Calculated properties

Compound	Symmetry	Method	Remark	E_form [eV atom⁻¹]
GeSi10C	P3m1	PBEsol	-	0.17
Li3Fr2I4Br	C2/m	r²SCAN+D3(BJ)-ATM	-	-1.77
InPt2Mg	P4/mmm	r²SCAN	-	-0.75
TiNbRu3Ag	Amm2	HSE06	-	-0.28
Ba4N2FBr	R-3m	r²SCAN	-	-1.73
As4Se3O4	Amm2	HSE06	-	-0.28
CoCu2In2	P3m1	PET-OMat-S (machine-learned potential)	-	0.10
ordered Ga0.75Al0.25Sb0.75As0.25	Pm	PBEsol	-	-0.14
ordered Ga0.75Al0.25Sb	Amm2	r²SCAN-L	-	-0.23
Zn2TiGeO6	R3	r²SCAN+rVV10	-	-2.24
InTlAg2I4	P2/m	GAM	doubtful: it includes the strain energy of another functional's geometry	-0.50
W2ReV3P6	P-31m	r²SCAN+SOC	-	-0.63
GaIn2Zn3Pd3Rh3	Cmm2	HSE06	-	-0.70
Hf2TiNi	P4mm	HSE06	doubtful: it includes the strain energy of another functional's geometry	-0.10
tetragonal lanthanum vanadate	I41/amd	optB88-vdW	doubtful: it includes the strain energy of another functional's geometry	-3.38
BaCa2S3	Immm	HSE06	-	-2.26
ordered In0.25Ga0.75Te0.25Se0.75	Cm	PET-OMat-S+D3(BJ) (machine-learned potential)	-	-0.44
Sr5BaSe3Te3	Cm	PBEsol	-	-1.90
Pb3SnHg4S4	P3m1	AM05	doubtful: it includes the strain energy of another functional's geometry	-0.20
Pt2MgSi2	C2/m	r²SCAN+rVV10	-	-0.71
LaAuSTe	R-3m	rVV10	-	-1.27
ordered BaSe0.8Te0.2	Immm	PET-OMat-S (machine-learned potential)	-	-1.99
CdAgNaGeO4	I-4	SevenNet-l3i5 (machine-learned potential)	-	-1.26
TaNb7Pt4	I4mm	r²SCAN	-	-0.43